Computed values

Calculations on AsMg2P3Si2 (space group C2) with HSE06 yield a smallest vertical energy difference, up to 5 eV, between the electron band and the next band near the conduction band edge in HSE06 of 1.12 eV.

Calculations on BaSiS3 (space group P21/c) with HSE06 yield a smallest vertical energy difference, up to 5 eV, between the electron band and the next band near the conduction band edge in HSE06 of 0.01 eV.

With HSE06, we obtain for HgMgSe2 (space group Pmn21) a smallest vertical energy difference, up to 5 eV, between the electron band and the next band near the conduction band edge in HSE06 of 2.17 eV.

With HSE06, we obtain for AsBePSn (space group Cc) a smallest vertical energy difference, up to 5 eV, between the electron band and the next band near the conduction band edge in HSE06 of 0.05 eV.

With HSE06, we obtain for S3SeZn4 (space group R3m) a smallest vertical energy difference, up to 5 eV, between the electron band and the next band near the conduction band edge in HSE06 of 1.07 eV.

With HSE06, we obtain for BiGaO3 (space group Pcca) a smallest vertical energy difference, up to 5 eV, between the electron band and the next band near the conduction band edge in HSE06 of 1.45 eV.

With HSE06, we obtain for Ge5SeTe4 (space group I4/mmm) a smallest vertical energy difference, up to 5 eV, between the electron band and the next band near the conduction band edge in HSE06 of 0.05 eV.

Calculations on Ga6O14Sr5 (space group P21/c) with HSE06 yield a smallest vertical energy difference, up to 5 eV, between the electron band and the next band near the conduction band edge in HSE06 of 1.43 eV.